Simulation summary

a Si vacancy with added 4 H near the interface of Si2N2O on Si(001), 3.5 Å into the Si from interface 1
functional: HISS
remark: one site in one model; a broken-symmetry spin state; not checked against measurements
reaction energy ΔE for passivation with a reservoir of H2 molecules (Fermi level in the middle of the silicon band gap, negative when exothermic): -4.26 eV

adsorbate-free Ta (110) facet, C atom (in C2H4; bonded to H and C, and to 3 Ta of the surface) of reacted GaEt3 (split into C2H5Ga (on Ta), C2H5 (on Ta), C2H4 (on Ta) and H (on Ta)), surface coverage 0.81 nm⁻²
functional: RPBE ΔSCF on r²SCAN+rVV10 geometries
remark: its lab check passed, but had no case like this; other products may be lower
binding energy of the C 1s photoemission line (zero at the Fermi level, calibrated using one measured line): 283.56 eV

Si3N4 (amorphous, surface NH2: 4.3 nm⁻², surface NH: 4.3 nm⁻²), etch step (*N)2(*NH)Si(NH2) + HCl(g) → (*N)2(*NH)SiCl + NH3(g) (HCl replacing NH2), reaction site: Si, initial bonds to N: 1.71, 1.71, 1.81 and 1.85 Å, bond broken: 1.71 Å, cell area: 1.16 nm²
functional: transition-state theory on r²SCAN+rVV10
remark: this method missed its lab check on barriers; a higher saddle may lie on the way; its edge-sharing tetrahedra may be unusually reactive; one patch of a glass that a learned potential made; one site of one small amorphous model; the saddle covers only a later part of the step; the surface is metastable, as it has a lower form
log₁₀ of the barrier-crossing rate (s⁻¹ per free site) from the gas phase at 250 °C and 1 Torr: -3.5
log₁₀ of the barrier-crossing rate (s⁻¹ per free site) from the gas phase at 600 °C and 1 Torr: -1.2

the reaction MoO2(acac)2(g) + 11/2 O2(g) → Mo(s) + 10 CO(g) + 7 H2O(g), acac: acetylacetonate
functional: RPBE//rev-vdW-DF2
remark: this method missed its lab check, putting depositions too far uphill
reaction energy without zero-point or thermal corrections: -11.05 eV
Gibbs free energy change at 200 °C for gaseous reactants and products each at 1 bar: -19.53 eV
Gibbs free energy change at 300 °C for gaseous reactants and products each at 1 bar: -21.16 eV
Gibbs free energy change at 400 °C for gaseous reactants and products each at 1 bar: -22.78 eV